Simulation summary

Formula  Space group  Method  a-axis lattice constant [angstrom]  Lattice constant b [angstrom]  c [angstrom]  Density [g cm⁻³]  Mean nearest-neighbour distance [angstrom]  Lattice angle β of the conventional cell [degrees]
ScInAl2N4  C2/m  r²SCAN  10.20  3.061  5.257  5.537  2.109  99.81